DFT results

GGA-PBEsol run on orthorhombic Sr2CdAsSb (Cmc2_1, orthorhombic), under biaxial strain of +0.5% in the (010) plane (remark: without LO-TO splitting) finished: highest phonon wavenumber at q = 0 (without LO–TO splitting) = 166 1/cm
r²SCAN run on zinc-blende CdSe (F-43m) finished: theoretical VBM–CBM gap = 1.0 eV; vs observed: band gap = 1.7 eV (zincblende, 300 K)
CHGNet 0.3.0 (machine-learned potential) run on L12 Mn3Ge (Pm-3m) finished: lowest q = 0 optical phonon frequency ν_opt (minus sign if imaginary) = -88.33 1/cm
PET-OMat-S+D3(BJ) (machine-learned potential) run on Na2LiAg2AuC6 (C2) finished: G_Hill = 16.35 GPa, isotropic Young's modulus in the Voigt–Reuss–Hill (VRH) scheme = 42.15 GPa, largest normal-mode wavenumber at the simulation cell's Brillouin-zone center = 1989 1/cm, mixing energy relative to Na2LiAg3C6 and Na2LiAu3C6 in the R32 structure = -1.341 meV per atom, ν_H = 0.289, v_L (polycrystal) = 3.759 km s⁻¹
HSE run on Rb2NaInI3Cl (Pm) (remark: doubtful: the cell and its end members may not have kept one structure) finished: mixing energy relative to Rb2NaInI4 and Rb2NaInCl4 in the P2/m structure = 18.09 meV per atom
r²SCAN run on monoclinic Na3GaP2O8 (C2/m, monoclinic) finished: avg. NN distance at the Ga site (6 neighbors) = 1.986 Å
GGA-PBEsol run on Cd2BiSbO6 (R-3) finished: m_h* (harmonic average over directions) = 1.077 m₀, G_Hill = 52.65 GPa, isotropic Young's modulus in the Voigt–Reuss–Hill (VRH) scheme = 137.8 GPa, elastic constant C11 = 239.5 GPa, elastic constant C12 = 116.6 GPa
MACE-MPA-0 (machine-learned potential) run on tetragonal Ag2PtPd (P4/mmm, tetragonal) finished: average volume per atom = 17 Å³/atom
PET-OMAD-S (machine-learned potential) run on HgSnAsSb (I212121) finished: average volume per atom = 31 Å³/atom
AM05 run on triclinic MgCdZnS3 (P1, triclinic) finished: average electron effective mass = 0.20 m₀
HSE run on orthorhombic ZrCoNiGa (Imm2, orthorhombic) finished: average DOS within approximately ±0.4 eV of the Fermi level = 0.130 states/eV per atom, spin polarization P close to the Fermi level = 96.98 %, largest local spin magnetic moment μ_spin = 1.676 Bohr magnetons
SevenNet-0 (machine-learned potential) run on monoclinic Ba3LaO4 (C2/m, monoclinic), under biaxial strain of -1.5% in the (001) plane (remark: without LO-TO splitting) finished: highest phonon wavenumber at q = 0 (without LO–TO splitting) = 317 1/cm